crystal & space group & system & functional & remark & result \\
\hline
V_O containing one H in amorphous In_1Ga_3Zn_2O_x & - & charge +1, with H bonded to Ga at 1.72 Å, Zn at 1.77 Å, and 2.84 Å from the nearest O & DFT (r2SCAN) & a learned potential made the glass; this method's wavenumbers just missed their lab check & maximum harmonic vibrational wavenumber of H 1402 cm^-1; QTAIM charge of H -0.46 e \\
gas-phase reaction C6H5NH2 + Si(OH)(OSiH3)3 → H2O + Si(OSiH3)3(NHC6H5) & - & second reactant: a molecular model of a lone silanol; surface modeled: silica & ωB97X-D3(BJ) & - & length of the reacting H–N bond in the first reactant 1.01 angstrom; Mayer bond order (MBO) of the reactive H–N bond in the first reactant 0.98; internuclear distance of the reacting Si–O bond in the second reactant 1.63 angstrom; Mayer bond index for the Si-O bond that reacts in the second reactant 1.34; q_Hirshfeld(Si) at the reaction site in reactant 2 0.61 e \\
wurtzite-type AlN with La substituting 16.7% of the cations in c-axis-oriented columns & - & stress-free, Al40La8N48 cell & hybrid DFT (HSE06) & - & static dielectric constant perpendicular to c at fixed strain 11.21; κ_33 (static, fixed strain) 11.77 \\
gas-phase reaction CoCp(CO)(NH3) → CoCp(CO) + NH3 & - & - & a collision-limit estimate on ωB97M(2)//PBE0-D3(BJ) & not checked against measurements; a ground state's spin is unsure & maximum possible log10 k∞ at 200 °C, k∞ in s⁻¹ 10.8; maximum possible log10 k∞ at 300 °C, k∞ in s⁻¹ 11.7; maximum possible log10 k∞ at 400 °C, k∞ in s⁻¹ 12.4 \\
freestanding Hf₀.₅Zr₀.₅O₂ membrane with (112) faces and 10 cation layers, derived from the tetragonal P42/nmc polymorph & - & indexed on a 3.6 × 3.6 × 5.2 Å cell, Hf and Zr in alternate planes, bare & r2SCAN+rVV10 & the same calculation in HSE06 missed its lab check; it may have no barrier to the lower form; only metastable; the k-mesh can miss a band edge & ionisation potential from the bulk valence band maximum averaged over the two faces 7.21 eV \\
reaction Ni(dmap)2* → Ni(CH3N(CH3)CH2C(CH3)O)(dmap)* + H* on Si-terminated NiSi2(111) & - & dmap: 1-dimethylamino-2-propoxide & optB88-vdW//rev-vdW-DF2 & this method puts whole depositions too far uphill & ΔE of reaction with adsorbates at infinite separation -1.55 eV \\
AlCl3 adsorbed on θ-TaN(0001), with a full layer of NH in the places of the next N & - & coverage 1.12 per nm², intact & vdW-DF2 & not checked against measurements; an idealized termination; counts from the monomer, though the vapour can be largely dimers; a bond of the surface opens & E_slab+ads − E_slab − E_ads,free -1.43 eV \\
an isolated pair of neutral W and Tl atoms & - & lowest electronic state found & scalar-relativistic r2SCAN & - & HOMO energy at 0.45 Å -1.97 eV; HOMO energy at 0.5 Å -3.76 eV; HOMO energy at 0.6 Å -4.15 eV; HOMO energy at 0.7 Å -4.61 eV; HOMO energy at 0.8 Å -4.44 eV; HOMO energy at 0.9 Å -4.33 eV \\
amorphous In-Ga oxide (In:Ga = 1:1) & - & 10 O atoms (those within 4 Å of the defect) at an O vacancy holding one H (charge +1; as H on metal; the missing O was bonded to 1 In and 2 Ga; nearest metals Ga at 1.7 Å, In at 2.2 Å, Ga at 2.8 Å, In at 3.4 Å and Ga at 3.6 Å) & DFT (r2SCAN) & not checked against measurements; a learned potential made the glass; includes a lasting rearrangement of the glass; without the cell's charged background, about 0.2 eV higher per unit of positive charge & mean O 1s binding energy shift in the initial-state approximation, relative to the same atoms without the defect 0.03 eV \\
H interstitial in amorphous In-Ga-O (In:Ga = 2:1) & - & 180-atom sample no. 8 & DD-PBE0 & a learned potential made the glass; the activation energy is too high, to judge by measurements & migration energy for long-range transport measured from the global-minimum site, charge state +1 1.47 eV \\
pristine (100) surface of TiN & - & WCl5 adsorbed on a full inhibitor layer of bis(dimethylamino)dimethylsilane (bound by SiMe2(NMe2)2 → SiC4H12N* + C2H6N*; 1.1 per nm²), less one molecule per cell,, 1.78 nm² cell & transition-state theory on r2SCAN+rVV10 & not checked against measurements; its electronic state is in doubt; with estimated vibrations & Arrhenius activation energy of molecular desorption at 400 °C 6.00 eV; lg(A/s⁻¹) for desorption of the undissociated molecule, T = 400 °C 19.6; common logarithm of k_des in s⁻¹ for the molecularly adsorbed species leaving intact at 250 °C -38.3; common logarithm of k_des in s⁻¹ for the molecularly adsorbed species leaving intact at 400 °C -25.4; common logarithm of k_des in s⁻¹ for the molecularly adsorbed species leaving intact at 550 °C -17.2 \\
CoSi(100) slab with one Ta atom substituted at the Co site 3.0 Å below its Co/Si-terminated surface & - & - & rev-vdW-DF2 & - & Ta height above the topmost atoms of the clean surface -2.82 angstrom; deviation of the tantalum atom from the regular lattice position 0.23 angstrom; r(Ta–nearest Co) 2.50 angstrom; r(Ta–nearest Si) 2.52 angstrom; AIM atomic charge q_Ta 0.98 e; greatest distance moved by a host atom 0.50 angstrom \\
a-Ga-Zn-O (cation ratio Ga:Zn = 1:5) & - & O atom (bonded to 3 Zn at 1.93 to 1.96 Å), defect-free, quenched sample 1 & DFT (r2SCAN) & such values missed their lab check; a learned potential made the glass & nuclear quadrupole coupling constant C_Q of ¹⁷O 4.32 MHz; asymmetry η_Q of the quadrupole coupling tensor 0.58 \\
OH-terminated amorphous SiO₂ (4.1 OH nm⁻²) & - & reaction [C2H3O2]* + MoO2Br2 → Br* + [C2H3O2]MoO2Br at a full inhibitor layer of acetic acid (bound by AcOH + OH* → C2H3O2* + H2O; 3.4 per nm²), less one molecule per cell,, 1.45 nm² cell, gas at 10 Pa & transition-state theory on r2SCAN+rVV10 & not checked against measurements; one patch of a glass that a learned potential made; the slab has a lower form; with estimated vibrations & log10 of the frequency factor for reaction of the adsorbed molecule in s⁻¹ at 400 °C 13.2; log10 of the surface reaction rate constant relative to the adsorbed state, k in s⁻¹, T = 400 °C -1.4 \\
monoclinic HfO₂ & P2₁/c & O vacancy defect neighboring a La dopant on a Hf site, on the O site with 3 Hf neighbours at a mean 2.08 Å, net spin 1 μB at charge 0 and 0 μB at charge -1 & DFT (r2SCAN) & such barriers missed their lab check, and real ones can be far lower & classical barrier to electron trapping by the defect in charge state 0, from configuration-coordinate curves 0.00 eV; Marcus barrier height for electron trapping at the defect with charge 0 0.01 eV \\
clean tungsten (110) surface & - & reaction HfCp(NMe2)3 → C11H22HfN3* + H* (by C-H scission; HfCp(NMe2)3 = (cyclopentadienyl)tris(dimethylamido)hafnium) at a full inhibitor layer of HCOOH (bound by HCOOH → CHO2* + ½ H2; 7.4 per nm²), less one molecule per cell,, 1.48 nm² cell, gas at 10 Pa & transition-state theory on r2SCAN+rVV10 & not checked against measurements; a product has no bond to the surface, and might desorb; with estimated vibrations & log10 of the rate constant of the reverse reaction in s⁻¹ at 250 °C 10.5 \\
gamma-Rh₂SrAs₂ & - & r2SCAN structure & r2SCAN with spin–orbit coupling + Boltzmann transport with a constant mean free path & not checked against measurements & [ρ(B) − ρ(0)]/ρ(0) (orbital, B ⊥ J, mean of three axes, Bλ = 100 T nm) 0.74 %; [ρ(B) − ρ(0)]/ρ(0) (orbital, B ⊥ J, mean of three axes, Bλ = 1000 T nm) 31 %; orbital Δρ_∥/ρ_0 averaged over three axes at Bℓ = 100 T·nm 0.25 %; orbital Δρ_∥/ρ_0 averaged over three axes at Bℓ = 1000 T·nm 9.5 % \\
non-crystalline InGaZnO₄ & - & O atom (of those within 4 Å) whose 1s level changes most at an O vacancy (charge 0) & HSE06 ΔSCF on r2SCAN geometries & not checked against measurements; a learned potential made the glass; some sites may ionize in a larger cell; some sites include a lasting rearrangement of the glass & mean core-level binding-energy shift ΔE_B of O 1s (6 sites bonded to 2 In and 1 Ga, zero at the O average of the defect-free film) -0.40 eV; mean O 1s core-level binding-energy shift over the 8 sites bonded to 2 In, 1 Ga and 1 Zn (relative to the O mean in the defect-free film) 0.24 eV; mean core-level binding-energy shift ΔE_B of O 1s (3 sites bonded to 2 In and 2 Zn, zero at the O average of the defect-free film) -0.57 eV; mean core-level binding-energy shift ΔE_B of O 1s (3 sites bonded to 3 In and 1 Ga, zero at the O average of the defect-free film) -0.37 eV; mean core-level binding-energy shift ΔE_B of O 1s (4 sites bonded to 1 In and 2 Ga, zero at the O average of the defect-free film) -0.13 eV; mean O 1s core-level binding-energy shift over the 7 sites bonded to 1 In, 1 Ga and 1 Zn (relative to the O mean in the defect-free film) -0.08 eV \\
VF₄(H₂O)₂²⁻ (aq) & - & distorted octahedral, quartet & ωB97M-V/SMD//B3LYP-D4 with no outer waters & - & minimum vanadium–fluorine Wiberg bond index 0.26; highest Wiberg bond index (WBI) between V and F 0.33; Wiberg bond index (WBI) of the V–water bond 0.17 \\
OH-terminated amorphous TiO₂ (4.1 OH nm⁻²) & - & reaction MoCl5 → MoCl4* + Cl* at a full inhibitor layer of bis(dimethylamino)dimethylsilane (bound by SiMe2(NMe2)2 + H* → SiC4H12N* + C2H7N; 2.0 per nm²), less one molecule per cell,, 1.46 nm² cell & r2SCAN+rVV10 & not checked against measurements; a product has no bond to the surface, and might desorb; one patch of a glass that a learned potential made & energy of the adsorbed products relative to the separated reactants -1.72 eV \\
diamond cubic Si & Fd3̄m & Y at an interstitial site, net spin 2 μB at charge +1 and 3 μB at charge 0 & DFT (r2SCAN) & the spin is unsure; such values missed their lab check & free-to-bound emission linewidth at 0 K (electron capture in charge state +1) 0.07 eV; emission FWHM at 0 K for hole capture in charge state 0 0.09 eV \\
amorphous phase of In-Ga-Zn-O with 3:1:1 cation stoichiometry & - & O atom (bonded to 3 In and 1 Zn; 2.81 Å from the defect) at an O vacancy holding two H (charge 0; as two H on metals; the missing O was bonded to 2 In and 2 Zn; nearest metals Zn at 1.9 Å, In at 2.2 Å, Zn at 2.5 Å, In at 2.5 Å and Zn at 3.0 Å) & DFT (r2SCAN) & not checked against measurements; a learned potential made the glass; with the core hole its sign may differ & initial-state O 1s core-level binding energy shift relative to the O average in the defect-free film -0.29 eV; defect-induced initial-state shift in the O 1s binding energy of the same atom -0.03 eV \\
Mo & Im3̄m & Re solute substituting for Mo at the screw dislocation with Burgers vector 1/2⟨111⟩, Burgers vector 1/2⟨111⟩, line along ⟨111⟩, one defect per 8.1 Å of line & DFT (PBEsol) & the same calculation in r2SCAN missed its lab check in other metals & defect–dislocation binding energy, positive for attraction 0.13 eV \\
the gas-phase reaction Al(MeCp)I2 → AlHI2 + cyclo[C(CH2)CHCHCHCH] & - & - & PBE0-D3(BJ) & a bond opens before this saddle, over an unknown barrier & magnitude of the imaginary vibrational wavenumber at the saddle point 382 cm^-1; TS C···H distance (bond cleavage) 1.969 angstrom; TS Al···C distance (bond cleavage) 2.43 angstrom; aluminum-hydrogen distance in the activated complex (bond being formed) 1.638 angstrom \\